Compound & Symmetry & Functional & Remark & Energy of mixing from Sr2AlNbO6 and Pb2AlNbO6 in the Fm-3m structure [meV/atom] \\
\hline
NbAlPbSrO$_6$ & No. 216 & LAK & doubtful: the cell and its end members may not have kept one structure & -0.032 \\